Simulation summary

At the r²SCAN level, an excess bromine atom in a-TiSi (single cell, most stable site, neighbours Ti 2.49, 2.51, 2.55, 2.60, 2.68 Å) (remark: a most stable site has a host atom moved to another place, and a lower one may have been missed; a learned potential made the glass) shows a wavenumber of the lowest of three localised bromine modes in a rigid host of 169 cm-1, a Br vibrational frequency (host atoms fixed, middle of three modes) of 191 cm-1 and a Br vibrational frequency (frozen host, highest of three modes) of 225 cm-1.